First-principles data

tetragonal thallium indium ditelluride (space group I4/mcm, tetragonal), element: Tl / PBEsol, harmonic / root-mean-square displacement of Tl along one axis at 298 K by PBEsol 0.196 Å